{"formula": "MgZnO2", "sg": "Pmc21", "case": "W on Zn's site, an ordered alloy", "xc": "r2SCAN meta-GGA", "W–O nearest-neighbour bond length for charge 0 [Å]": 1.81, "off-center distance of the W dopant, charge state 0 [Å]": 0.42}
{"formula": "sinoite (disilicon dinitride oxide)", "case": "W substituting for Si (W_Si)", "xc": "DD-RSH-CAM", "W–O nearest-neighbour bond length for charge -4 [Å]": 1.96, "off-center distance of the W dopant, charge state -4 [Å]": 0.74}